Simulation summary

rock-salt ZrN, +4.5% shear, axes [001] and [110]
functional: rSCAN
DOS near E_F (about ±0.2 eV): 0.316 states/eV per atom
Fermi velocity averaged over the Fermi surface: 10.33 10⁵ m/s
shear component of the stress tensor: 5.336 GPa

Li2AgBiBr6 (R3), +1% biaxial strain in the (0001) plane
functional: DFT (LDA)
calculated lowest direct band-gap energy E_dir: 2.607 eV

ZrAlGe (P-62m)
functional: DFT (r2SCAN)
calculated band gap: 0.00 eV

ScTaN2O (Ima2)
functional: MACE-MPA-0 (machine-learned potential)
remark: doubtful; without LO-TO splitting
highest phonon wavenumber at q = 0 (without LO–TO splitting): 901 1/cm

Be2Si2Bi3Sb (C2)
functional: PBEsol+D3(BJ)
E_form: 0.29 eV atom⁻¹

SrRh2As2 (I4/mmm)
functional: DFT-PBEsol
remark: without LO-TO splitting
highest phonon wavenumber at q = 0 (without LO–TO splitting): 249 1/cm

ZrRhAg2 (I4/mmm)
functional: DFT-PBEsol
E_form: -0.37 eV atom⁻¹

L12 CrNi3 (Pm-3m)
functional: RPA@PBEsol
remark: doubtful: it includes the strain energy of another functional's geometry
E_form: 0.01 eV atom⁻¹